Computed values

FrAsH (space group #12), neutral H-site vacancy (VH), 36-atom host supercell, chemical potentials taken from the elemental phases
functional: MS1
remark: doubtful: it includes the strain energy of another functional's geometry
ΔE_f: 0.54 eV

Sb₄Te₂S (space group #166), neutral Sb-on-Te antisite defect (SbTe), 28-atom host supercell, chemical potentials taken from the elemental phases
functional: LDA
remark: doubtful: it includes the strain energy of another functional's geometry
ΔE_f: 0.40 eV

Ba₃In₄Ge₂ (space group #12), neutral In-site vacancy (VIn) (next to 1 Ge and 2 In), 27-atom host supercell, chemical potentials taken from the elemental phases
functional: r2SCAN
remark: doubtful: it includes the strain energy of another functional's geometry
ΔE_f: 1.17 eV

HgSnAs₂ (space group #122), neutral interstitial He (Heᵢ), 32-atom host supercell, chemical potentials taken from the elemental phases
functional: PET-MAD-S 1.6 (machine-learned potential)
ΔE_f: 0.64 eV

La2Pt3AuAl4 (space group P-4m2), neutral Pt vacancy (5-fold site), 40-atom cell, from the pure elements
functional: HSE06
remark: doubtful: it includes the strain energy of another functional's geometry
ΔE_f: 3.36 eV

K3Ta2PbO9 (space group P-3m1), neutral K vacancy (site 2 of 2), 30-atom cell, from the pure elements
functional: TM
remark: doubtful: it includes the strain energy of another functional's geometry
ΔE_f: 5.05 eV

InAlPSb (space group P3m1), neutral Al interstitial, 36-atom cell, from the pure elements
functional: r2SCAN
ΔE_f: 2.06 eV

Ti3TaGe2Si6 (space group C222), neutral Ge vacancy, 24-atom cell, from the pure elements
functional: vdW-DF-cx
remark: doubtful: it includes the strain energy of another functional's geometry
ΔE_f: 2.26 eV

SrAu₄Sb (space group #216), neutral Sr-site vacancy (VSr), 24-atom host supercell, chemical potentials taken from the elemental phases
functional: MACE-MPA-0 (machine-learned potential)
ΔE_f: 2.90 eV

Hf2TaSe6, neutral Hf vacancy in a sheet, 27-atom cell, from the pure elements
functional: PET-MAD-S 1.6 (machine-learned potential)
ΔE_f: 5.50 eV

La₂Ir₄Sn₃Sb (space group #115), neutral interstitial O (Oᵢ), 30-atom host supercell, chemical potentials taken from the elemental phases
functional: SevenNet-0 (machine-learned potential)
ΔE_f: -1.22 eV

Rh₃Bi₂S₂ (space group #166), neutral Rh-site vacancy (VRh), 28-atom host supercell, chemical potentials taken from the elemental phases
functional: r²SCAN+SOC
ΔE_f: 0.12 eV

Sr3SSe2 (space group P-3m1), neutral Se-on-S antisite, 24-atom cell, from the pure elements
functional: PBEsol
ΔE_f: 0.27 eV

InGa₅P₂As₄ (space group #8), neutral In-on-As antisite defect (InAs) (site 1 of 4), 36-atom host supercell, chemical potentials taken from the elemental phases
functional: PBEsol
remark: doubtful
ΔE_f: 2.10 eV

YSc₂In₃N₆ (space group #123), neutral Y-site vacancy (VY), 48-atom host supercell, chemical potentials taken from the elemental phases
functional: LDA
remark: doubtful: it includes the strain energy of another functional's geometry
ΔE_f: 9.72 eV

RuCo₄Ni₂ (space group #107), neutral Ru-site vacancy (VRu), 35-atom host supercell, chemical potentials taken from the elemental phases
functional: PBEsol
ΔE_f: 1.37 eV

Pd12In3Sb (space group P4/mmm), neutral H interstitial, 32-atom cell, from the pure elements
functional: HSE06
remark: doubtful: it includes the strain energy of another functional's geometry
ΔE_f: -0.48 eV

Ag5Cu3 (space group P-4m2), neutral Ag vacancy (site 3 of 4), 32-atom cell, Cu-rich
functional: SevenNet-0 (machine-learned potential)
ΔE_f: 0.73 eV

MgYSn₂ (space group #123), neutral Mg-on-Sn antisite defect (MgSn), 32-atom host supercell, chemical potentials taken from the elemental phases
functional: MACE-MPA-0 (machine-learned potential)
ΔE_f: 0.27 eV

BaGeAs₂O₈ (space group #12), neutral native Ge interstitial (Geᵢ), 36-atom host supercell, chemical potentials taken from the elemental phases
functional: PBEsol+D3
remark: doubtful: it includes the strain energy of another functional's geometry
ΔE_f: 0.33 eV

PbSnS₂ (space group #2), neutral Pb-site vacancy (VPb), 32-atom host supercell, chemical potentials taken from the elemental phases
functional: vdW-DF-cx
remark: doubtful: it includes the strain energy of another functional's geometry
ΔE_f: 2.20 eV

Sn6Ge3Si (space group Cm), neutral Sn vacancy (site 2 of 6), 30-atom cell, from the pure elements
functional: HSE06
remark: doubtful: it includes the strain energy of another functional's geometry
ΔE_f: 1.77 eV

Mg2Au (space group Pnma), neutral Au-on-Mg antisite (site 1 of 2), 24-atom cell, Au-rich
functional: PET-OMAD-S (machine-learned potential)
ΔE_f: -0.80 eV

SrIrGe₃ (space group #107), neutral Sr-site vacancy (VSr), 25-atom host supercell, chemical potentials taken from the elemental phases
functional: PBEsol
ΔE_f: 3.96 eV